Simulation summary

The neutral V_Sn defect (site 2 of 3) in Sn3GeSi2N8 in No. 6 (28-atom cell, from the pure elements) was studied in PET-OMat-S+D3(BJ) (machine-learned potential), where its formation enthalpy equals 7.96 eV.

Within PBE, the CoPd(10-10) surface in No. 166 (5.3 Å film) is found to have a work function Φ of 4.43 eV.

Within LDA, Si substituting for Al (next to 3 Ag, 6 Al, 1 Ni and 1 Pt) in PtNiAg2Al6 in Cm (5.56% Si) is found to have an a of 12.51 Å, a lattice parameter b of 4.207 Å, a lattice parameter c of 7.302 Å, a mean dopant-site bond length (CN = 11) of 2.824 Å and a volume change per atom of -0.218 %.

Within LDA, the Hg_Al defect in In2GaAlO6 in No. 146 (1 in 4) (remark: doubtful: it includes the strain energy of another functional's geometry) is found to have a substitution energy E_sub of 9.20 eV.

Within r2SCAN, the (001) surface of NiAl2 in Immm (8.0 Å film) is found to have a work function Φ of 4.16 eV.

The In_Si defect (site 2 of 3) in SiC in No. 44 (1 in 15) was studied in PBE, where its substitution energy E_sub equals 2.24 eV.

Within PBEsol+D3, the monoclinic InGaO3(100) surface in No. 12 (12.7 Å film) is found to have a conduction band minimum below the vacuum level of 4.96 eV.

A two-dimensional crystal of Pt4SeS7 in No. 156 (2 layers) was studied in PBE (remark: doubtful), where its ionization potential (IP) equals 5.80 eV.

The Sb_Te defect (site 2 of 4) in WMo3Te8 in No. 187 (1 in 24) was studied in rVV10, where its theoretical widest DOS gap near the Fermi level EF equals 0.372 eV and its theoretical energy of the lowest unoccupied state relative to the highest occupied state equals 0.000 eV.

the chalcopyrite-type ZnGeP2(110) surface (7.8 Å film) was studied in r2SCAN+D3(BJ) (remark: doubtful: it includes the strain energy of another functional's geometry), where its surface energy per unit area equals 1.04 J m⁻².

rutile TiO2 in P42/mnm was studied in HSEsol, where its theoretical electronic band gap equals 3.34 eV. In the lab, it shows a band gap of 3.0 eV (rutile, direct).

the Li3YBi2(10-10) surface in No. 164 (8.1 Å film) was studied in PBEsol (remark: doubtful: it includes the strain energy of another functional's geometry), where its surface energy per unit area equals 0.86 J m⁻².